First-principles data

LDA predicts that In7P2As5 (R3m, No. 160) (remark: doubtful: it includes the strain energy of another functional's geometry) has an energy of formation of -0.2 eV per atom.
PBEsol predicts that Li_i^{×} in LiCl (Immm, No. 71) (under +1.6% of biaxial strain in the (110) plane, 32-atom cell) has a largest shift of a host atom of 0.595 Å.
LDA predicts that V_Sn^{×} in SnPbSi6 (R3m, No. 160) (32-atom cell, from the pure elements) (remark: doubtful: it includes the strain energy of another functional's geometry) has a defect formation energy of 2.8 eV.
HSE06 predicts that V substituting for Ti in GeTiO4 (Cmmm) (1 in 4) has a theoretical gap between filled and empty levels of 2.754 eV, a net spin moment of the cell of 1 μB and a largest spin moment on one atom of 0.958 μB.
r²SCAN predicts that Sc3InN4 (Pm-3m) has a shear modulus (Hill average) of 144.1 GPa, a Young's modulus (Hill average) of 350.3 GPa, an energy of mixing from InN and ScN in the Fm-3m structure of 45.46 meV/atom, a Poisson's ratio (Hill average) of 0.215, a longitudinal speed of sound in a polycrystal of 8.596 km/s and a transverse speed of sound in a polycrystal of 5.177 km/s.
rev-vdW-DF2 predicts that WSSe (P-6m2, No. 187) has a lattice constant a of 3.233 Å and a lattice constant c of 12.75 Å.
PBE predicts that Cl_Se in CdZn3S3Se (Cm, No. 8) (under +1.6% of biaxial strain in the (001) plane (on the ordered crystal's own axes), 1 in 4) has a lattice constant a of 14.88 Å, a lattice constant b of 4.034 Å, a lattice constant c of 6.914 Å, a mean distance from the doped site to its 4 nearest neighbours of 2.734 Å and a change in volume per atom of 1.442 %.
PET-OMat-S (machine-learned potential) predicts that Ta3Ge4Si2 (C2, No. 5) has a volume of 16 Å³ per atom.
HSE06@PBE gives the (11-20) surface of SnGeSSe (R3m) (4.0 Å film) an ionization potential of 5.2 eV.
PBE+D3(BJ) predicts that ordered GaTe0.5Se0.5 (P3m1, No. 156) has an energy of formation of -0.4 eV per atom.
r²SCAN predicts that a neutral Ga-on-As antisite in Ga2AsSb (P3m1) (36-atom cell) has a mean outward shift of the defect site's first shell of neighbours of -0.065 Å and a largest shift of a host atom of 0.077 Å.
PBE+D3(BJ) gives Sc_Ta in TaNbS3Se (P3m1, No. 156) (1 in 4) a lattice constant a of 3.359 Å, a lattice constant c of 11.78 Å, a mean distance from the doped site to its 6 nearest neighbours of 2.542 Å and a change in volume per atom of 1.421 %.
Measurements on Ta (Im-3m) find a mean surface energy of 2.5 J/m² (at the melting point). EAM (force field) gives the (110) surface of Ta (Im-3m) (16.3 Å film) a surface energy of 1.8 J/m².
r²SCAN predicts that H_O (3-fold site) in MgZnGe2O6 (R3, No. 146) (1 in 24) has a lattice constant a of 4.986 Å, a lattice constant c of 13.79 Å, a mean distance from the doped site to its 3 nearest neighbours of 2.026 Å and a change in volume per atom of 1.216 %.
LDA gives a (010)-oriented CuIn2 surface (C2/m, No. 12) (3.5 Å film) a work function of 4.1 eV.
Experiment gives SiC (hexagonal, P63mc) a mean surface energy of 3 J/m². PBE predicts that a (10-10)-oriented SiC surface (P63/mmc, No. 194) (12.4 Å film) has a surface energy of 3.0 J/m².
PBE+D3(BJ) gives a neutral C vacancy (next to 2 Ge and 1 Sn) in a sheet of SnGeC2 (32-atom cell, from the pure elements) (remark: doubtful: it includes the strain energy of another functional's geometry) a defect formation energy of 0.0 eV.
PBEsol gives V_Ti^{×} in ε-Ti2N (P42/mnm, No. 136) (24-atom cell) a density of states within about 0.4 eV of the Fermi level of 0.618 states/eV per atom.
PBEsol predicts that a (001)-oriented MnCu5 surface (P2/m, No. 10) (6.3 Å film) has a density of states within about 0.2 eV of the Fermi level of 0.458 states/eV per atom, a spin polarisation near the Fermi level of -22.00 % and a largest spin moment on one atom of 3.609 μB.
PBE predicts that a (001)-oriented slab of CoAl2 (about 8 Å thick, with Ru for the outermost Al) has a density of states within about 0.2 eV of the Fermi level of 1.172 states/eV per atom, a spin polarisation near the Fermi level of -25.53 % and a largest spin moment on one atom of 1.375 μB.
PBE predicts that double perovskite Ba2CaIrO6 (remark: not the ground state) has a spin polarisation near the Fermi level of 8.07 %.
PBEsol predicts that La substituting for Sr (site 1 of 2) in SrTaNO2 (C2/m) (1 in 8) has a lattice constant a of 11.38 Å, a lattice constant b of 8.004 Å, a lattice constant c of 5.718 Å, a mean distance from the doped site to its 12 nearest neighbours of 2.806 Å and a change in volume per atom of -0.254 %.
PBEsol predicts that Nb6SnPb (Pm-3, No. 200) has a bulk modulus of 173 GPa.
PET-OMat-S (machine-learned potential) gives C_i^{×} in ZrN (P63/mmc, No. 194) (36-atom cell, N-rich) a defect formation energy of 4.3 eV.